DFT results

According to rev-vdW-DF2, ordered GeTe0.25Se0.75 (Pm-3m) (remark: doubtful: the cell and its end members may not have kept one structure) has an energy of mixing from GeTe and GeSe in the Fm-3m structure of 25.67 meV/atom.